Simulation summary

[r2SCAN ΔSCF on r2SCAN+rVV10 geometries] bare amorphous InGaZnO4 substrate, Ga atom (bonded to 2 C, and to O of the surface) of intact adsorbed GaEt3, coverage 0.86 per nm² (remark: not checked against measurements; one small patch, and a learned potential made the glass; partly dissociated, with a bond stretched by over 18%; at best metastable, as a reacted form is lower): core-level Ga 2p3/2 binding-energy shift (relative to Ga bonded to 3 C in gaseous GaEt3) = 0.22 eV, initial-state part of the Ga 2p3/2 shift (relative to Ga bonded to 3 C in gaseous GaEt3) = 1.30 eV, final-state (screening) part of the Ga 2p3/2 shift (relative to Ga bonded to 3 C in gaseous GaEt3) = -1.08 eV
[HSE06 ΔSCF on r2SCAN+rVV10 geometries] bare GaAs(110), surface Ga atom (bonded to 3 As, and to C of the adsorbate; 0.1 Å below the adsorbate-free surface's top heavy atom) beside reacted InMe3 (split into C2H6In (on As) and CH3 (on Ga)), coverage 0.74 per nm² (remark: its lab check passed, but had no case like this; other products may be lower): Ga 2p3/2 binding energy shift relative to the substrate peak = -0.43 eV